First-principles data

We ran r2SCAN on HSE06 geometries on a complex of an interstitial copper atom and calcium replacing aluminum in alpha-Al2O3 (charge -1, spin 1/2, about C3 symmetry, nucleus: O with 3 Al at 1.79 to 1.88 Å and 1 Cu at 2.10 Å, 2.46 Å from the atom with the most spin, mean of 3 alike) (remark: this charge is never the stable one; the sign means little, as η is near 1) and found that its quadrupole coupling eQVzz/h of ¹⁷O is 1.99 MHz.

We ran LC-ωPBE-D3(BJ)/SMD//B3LYP-D4 on neutral aqueous hydrolysis of Si(OSiH3)F2–OSiH3 (a cluster mimicking SiO2) at the Si–O bond (6 additional explicit water molecules, pure water, associative mechanism) (remark: this method missed its lab check) and found that its Gibbs energy of the reactant complex relative to the separated reactants (25 °C) is 28.8 kJ/mol, its Gibbs energy of the first transition state relative to the separated reactants (Si-O forms, 25 °C) is 39.3 kJ/mol, its Gibbs energy of the first intermediate relative to the separated reactants (adduct, 25 °C) is 20.7 kJ/mol, its Gibbs energy of the second intermediate relative to the separated reactants (adduct, 25 °C) is 19.4 kJ/mol, its Gibbs energy of the third transition state relative to the separated reactants (Si-O breaks and H transfer, 25 °C) is 45.3 kJ/mol and its Gibbs energy of the product complex relative to the separated reactants (25 °C) is 29.8 kJ/mol.

When a Cl atom (bonded to 3 Ru of the surface) of the adsorbed product of the step SiCl4 → SiCl3* + Cl* on bare Ru(0001) surface (at a coverage of 0.99/nm²) is calculated with r2SCAN ΔSCF on r2SCAN+rVV10 geometries (remark: its lab check passed, but had no case like this; the product may have lower forms), the core-level Cl 2p3/2 binding energy (from the Fermi level, calibrated to one measured line) is 198.85 eV.

When a Zn atom (bonded to 3 O; to 4 O without the defect; 1.88 Å from the defect) at an O vacancy (charge 0; the missing O was bonded to 1 Ga and 3 Zn; nearest metals Zn at 1.5 Å, Zn at 1.6 Å, Zn at 1.9 Å, Ga at 1.9 Å and Zn at 3.7 Å) in amorphous Ga-Zn oxide (Ga:Zn = 1:1) is calculated with DFT (r2SCAN) (remark: not checked against measurements; a learned potential made the glass; with the core hole its sign may differ), the initial-state Zn 1s binding-energy shift (relative to its element's mean in the defect-free film) is 0.95 eV and the initial-state Zn 1s binding-energy shift (relative to the same atom without the defect) is 0.82 eV.